Calculated properties

Compound	Space group	System	Method	Remark	Result
ordered Hf0.5Zr0.5O2	Pc	complex formed by aluminum on the zirconium site and gallium on the hafnium site (AlZr–GaHf), polar orthorhombic phase, Hf and Zr in alternate (001) planes, charge -2, atom: O with 1 Al at 1.87 Å, 1 Ga at 1.91 Å and 1 Zr at 2.20 Å, 1.9 Å from the defect	HSE06 ΔSCF on r2SCAN geometries	such values missed their lab check	O 1s core-level shift relative to the same site in the perfect crystal -0.32 eV; ΔE_B(O 1s) relative to the perfect-crystal O site average -0.56 eV
tetragonal STO	-	manganese on the titanium site (MnTi), charge 0, spin 3/2, about C1 symmetry, nucleus: Ti with 6 O at 1.87 to 2.04 Å, 3.87 Å from the atom with the most spin, mean of 3 alike	PBEsol on HSE06 geometries	some of the distortion may be the host's own; its structure isn't quite that of the measured centre	atomic spin population (Voronoi partitioning) 0.006 electrons
reaction Ti(N(CH3)2)2Cl2(g) + 2 SiH3N(CH3)2(g) → TiSi2(s) + 4 CH3NCH2(g) + 4 H2(g) + 2 HCl(g)	-	-	rev-vdW-DF2	this method missed its lab check, putting depositions too far uphill	electronic energy change of the reaction, ΔE 7.06 eV; free energy of reaction, ΔG_r, at 200 °C and a partial pressure of 1 bar for each gas 2.01 eV; free energy of reaction, ΔG_r, at 300 °C and a partial pressure of 1 bar for each gas 1.13 eV; free energy of reaction, ΔG_r, at 400 °C and a partial pressure of 1 bar for each gas 0.24 eV
ferroelectric orthorhombic hafnia	-	complex formed by fluorine on the oxygen site and silicon on the hafnium site (FO–SiHf), charge 0, spin 1/2, on the O site with 3 Hf at a mean 2.10 Å, about C1 symmetry, nucleus: Hf with 7 O at 2.02 to 2.26 Å, 3.39 Å from the atom with the most spin	r2SCAN on HSE06 geometries	this charge is never the stable one; the electron may be partly the host's own	atomic spin population (Voronoi partitioning) 0.010 electrons
RuSi	Pm-3m	He migration by the interstitial mechanism, under 1 bar of He, as if the solution stayed dilute and no compound formed	r2SCAN+rVV10 + harmonic transition-state theory on rescaled r2SCAN geometries and vibrations	not checked against measurements; the barrier differs much at the rougher settings that chose the path	log10 P (permeability in atoms/m/s, T = 100 °C) -75.4; log10 P (permeability in atoms/m/s, T = 400 °C) -34.4; log10 P (permeability in atoms/m/s, T = 800 °C) -15.4
decomposition of NbCl5* to NbCl4* + Cl* over silicon-terminated NbSi2(10-12) with preadsorbed niobium (16.9 atoms/nm²)	-	1.53 nm² surface supercell	harmonic transition-state theory on r2SCAN+rVV10//rev-vdW-DF2	the same calculation in rev-vdW-DF2 missed its lab check on clean surfaces' barriers; the surface itself rearranges; the layer rearranges into a lower form than its reference; an adsorbed state may be short-lived; it may split as it lands; counts from the reactant's rearranged layer; the top may be too high, as its layer is in a higher form than the reactant's; the layer is metastable; only an estimate, as no saddle converged; may be too fast, as any rise to the separated fragments isn't counted	log10 of the forward rate constant in s⁻¹ at 200 °C 13.0; log10 of the forward rate constant in s⁻¹ at 300 °C 13.1; log10 of the forward rate constant in s⁻¹ at 400 °C 13.1
aluminum nitride	-	complex formed by gallium on the aluminum site and hafnium on the aluminum site (GaAl–HfAl), global-minimum configuration found for each charge state	DFT-HSE06	not checked against measurements	ΔE^f (q = 0, hydrostatic, ΔV/V_0 = -1.5%) 232 meV; ΔE^f (q = 0, hydrostatic, ΔV/V_0 = +1.5%) -226 meV; E_form(ε_biax = -2%) − E_form(ε_biax = 0), (001) plane, q = 0 462 meV; change in defect formation energy at -1% strain under uniaxial stress along [100] for charge state 0, most favorable orientation 74 meV; change in defect formation energy at +1% strain under uniaxial stress along [100] for charge state 0, most favorable orientation -92 meV
zinc(II) selenide	-	germanium on the zinc site (GeZn), global-minimum configuration found for each charge state	DFT-HSE06	not checked against measurements	principal value of the isotropic elastic dipole tensor, P, for q = +2 and E_F = E_VBM (positive = expansive) 4.5 eV
IGZO	P2/m	complex formed by a zinc antisite on the gallium site and an oxygen monovacancy (ZnGa–VO), Ga and Zn ordered in rows, charge 0, spin 1/2, on the O site with 2 Ga and 2 Zn at a mean 1.99 Å, about Cs symmetry, nucleus: In with 6 O at 2.15 to 2.23 Å, 3.56 Å from the atom with the most spin, mean of 2 alike	DD-PBE0 on HSE06 geometries	this charge is never the stable one; the isotropic part lacks core polarization	¹¹⁵In isotropic hyperfine constant 62.3 MHz; b(¹¹⁵In) (A∥ = a + 2b) 1.21 MHz
CuCl2(001)	-	reaction Cu* + PEt3(g) → Cu(PEt3)* at a top Cu atom (originally bonded to 4 Cl), surface unit cell of 1.67 nm²	rev-vdW-DF2//r2SCAN+rVV10	not checked against measurements; a lower magnetic state may exist; a state may be metastable; its electronic state is in doubt	reaction energy of the ligand's uptake -1.51 eV
hydroxylated α-Al2O3(0001) (15.3 bridging OH/nm²)	-	band of the bend of OH bonded to two Al (the highest in wavenumber of 3 such; one mode per cell) at the reacting site after the step O-H* + (O)2MoF4* → (O)3MoF3* + HF (earlier: MoF6 binds at O-H and loses F as HF, then the grafted group loses F as HF to another O-H), 1.4 nm² supercell	r2SCAN+rVV10	not checked against measurements; the product may have lower forms	I_IR per cell (E ⊥ surface) 6.9 km/mol
the aqueous oxidation of the Si-H bond of SiH(SiH3)2-H (a cluster model of silicon) by H2O2	-	4 further explicit waters, etchant at 1 mol/L, multistep oxidation	DLPNO-CCSD(T)/CBS//B3LYP-D4 plus ωB97M-V/SMD solvation	this method missed its lab check	ΔG_RC relative to isolated reactants (T = 25 °C) 29.3 kJ/mol; relative Gibbs energy of the intermediate adduct (25 °C, separated reactants taken as zero) 122.4 kJ/mol; free energy of the second transition state (formation of the H-O bond with cleavage of the Si-H and O-O bonds) with respect to the isolated reactants at 25 °C 145.4 kJ/mol; relative free energy of the product complex (PC) at 25 °C, with the sum of the isolated reactants set to zero -391.5 kJ/mol
restructured a-SiO2 terminated by free OH after adsorption of 0.7 HF molecules per nm²	-	surface unit cell of 1.45 nm²	HSE06//r2SCAN+rVV10	a rebuilt layer, which a real surface needn't reach; one patch of a glass that a learned potential made	shift of the vacuum level from the unmodified surface, relative to the potential deep in the slab 0.09 eV
aqueous cleavage of the Si-N bond of Si(OSiH3)(NH2)2-NHSiH3 (a cluster model of silicon oxynitride) by HO2⁻ (keeping its O-O bond)	-	microsolvated by 3 extra waters, 1 mol/L etchant, associative route	PBE0-D3(BJ)/SMD//B3LYP-D4	this method missed its lab check; in ωB97M-V/SMD it lies below a neighboring minimum, so is no barrier from that side	relative Gibbs energy of TS2 (hydrogen transfer, 25 °C, separated reactants as zero) 35.7 kJ/mol
reaction CF* → C* + F* on Ru(0001) precovered with 3.9 CN per nm²	-	1.02 nm² surface supercell	harmonic transition-state theory on rev-vdW-DF2	this method missed its lab check on clean surfaces' barriers	log10 of the forward rate constant in s⁻¹ at 200 °C 0.5; log10 of the forward rate constant in s⁻¹ at 300 °C 2.7; log10 of the forward rate constant in s⁻¹ at 400 °C 4.2; log10 k_b (s⁻¹ per site, unit coverages) at 300 °C 3.6
hydroxylated rutile SnO2(110) with terminal OH groups at 4.7 per nm² and bridging OH groups at 4.7 per nm²	-	surface O atom (bonded to H and Sn, and to Al of the adsorbate; donating an H bond to O; 0.1 Å above the adsorbate-free surface's top heavy atom) beside the adsorbed product of the step O-H* + AlMe3 → O-AlMe2* + CH4, coverage 0.78 × 10¹⁴ cm⁻²	r2SCAN ΔSCF on r2SCAN+rVV10 geometries	its lab check passed, but had no case like this; the product may have lower forms	binding energy E_b of the oxygen 1s level with respect to the vacuum level of the surface without adsorbates (calibrated to one measured line) 537.51 eV; O 1s CLS relative to the substrate component 1.51 eV; O 1s CLS in the initial-state approximation, relative to the substrate peak 0.33 eV; final-state contribution to the O 1s core-level shift relative to the substrate peak 1.18 eV
glassy TiSi2O6	-	reaction Si-O + H2O → Si-OH + H-O of one molecule with one Si-O bond, scission of a representative 1.61 Å bond, with 4 O around the attacked silicon and 2 Si subtending 134° at the leaving oxygen	r2SCAN on r2SCAN+rVV10 geometries	the same calculation in r2SCAN+rVV10 missed its lab check on reaction energies; a learned potential made the glass; other bonds change too; the search is unsure in glasses with a metal; the attacked bond doesn't fully break; counted from a lower form of the glass	E(product) − E(empty glass) − E(free molecule) 0.50 eV
ditantalum nitride	P-3m1	free-standing (01-11) slab, 1.87 nm thick,, [2-1-10] transport at 300 K, 24 atomic layers, two Ta-terminated surfaces with an as-cut outer Ta–N interlayer distance of 0.18 Å	PBEsol + non-self-consistent spin-orbit coupling on rescaled r2SCAN geometries	not checked against measurements	ballistic conductance per unit width for a Fermi level shift of -0.2 eV 10.6 G₀/nm; ballistic conductance per unit width for a Fermi level shift of -0.1 eV 12.2 G₀/nm; ballistic conductance per unit width for a Fermi level shift of +0.1 eV 13.9 G₀/nm; ballistic conductance per unit width for a Fermi level shift of +0.2 eV 14.6 G₀/nm
intermediate complex in the ligand exchange RhCl(CO)2 + SiF4 → RhF(CO)2 + SiClF3 in the gas phase	-	spin multiplicity 1, containing both the breaking and the forming bonds	ωB97X-D3(BJ)	-	Si–Cl distance (bond formed in the reaction) 2.23 angstrom; Si-Cl Mayer bond order (bond formed by the reaction) 0.76
the aqueous equilibrium [B(C2H3O2)(OH)2] + H2O ⇌ [B(C2H3O2)(OH)3]⁻ + H⁺	-	ligand, in any protonation state: acetate	ωB97M-V/SMD//B3LYP-D4 with no outer waters and a literature proton hydration energy	this method missed its lab check; the method's mean absolute error on like measurements is 4.1 log units	pKa value at 25 °C 4.2; ΔG°_rxn(25 °C) 23.8 kJ/mol
glassy GeO2	-	reaction Ge-O + NH3 → Ge-NH2 + H-O of one molecule with one Ge-O bond, one scissile bond of 1.77 Å selected for a low-lying transition state, with 4 O around the target Ge and 2 Ge around the leaving O, whose other bond is at 114° to it	r2SCAN on r2SCAN+rVV10 geometries	not checked against measurements; a learned potential made the glass	reactant complex energy with respect to the isolated molecule and the empty glass -0.47 eV
reaction Ti(Cp)* → Ti(cyclo[CCHCHCHCH])* + H* on Si/Ti-terminated Ti5Si3(0001)	-	-	harmonic transition-state theory on RPBE//rev-vdW-DF2	-	log10 of the forward rate constant in s⁻¹ at 200 °C 2.4; log10 of the forward rate constant in s⁻¹ at 300 °C 4.2; log10 of the forward rate constant in s⁻¹ at 400 °C 5.4
SiO2 on the Si3N4 substrate	-	Si atom (bonded to 3 O at 1.65 to 1.67 Å and 1 Si at 2.38 Å; 1.4 Å from the defect's centre; 1.6 Å into the amorphous SiO2 from the interface) at an O vacancy (charge 0; 0.4 Å into the amorphous SiO2 from the interface) in a stack	PBEsol ΔSCF on HSE06 geometries	atoms' shifts narrowly missed their lab check; one small model of the interface; the frozen core made Si's shifts 12% too large in test molecules	change in the same atom's Si 2p binding energy on introducing the defect -0.74 eV; initial-state contribution to the Si 2p core-level shift relative to the same atom without the defect -0.27 eV; final-state (screening) contribution to the Si 2p binding energy shift relative to the same atom in the defect-free structure -0.47 eV
amorphous In-Ga-Zn-O (In:Ga:Zn = 1:4:1)	-	O atom (bonded to 1 In and 2 Ga; 3.28 Å from the defect) at an O vacancy (charge 0; the missing O was bonded to 2 Ga and 1 Zn; nearest metals Ga at 1.6 Å, Zn at 1.7 Å, Ga at 2.2 Å, Ga at 2.6 Å and In at 3.3 Å)	DFT-r2SCAN	such values missed their lab check; a learned potential made the glass	¹⁷O quadrupole coupling constant (C_Q) 4.36 MHz; asymmetry η_Q of the quadrupole coupling tensor 0.58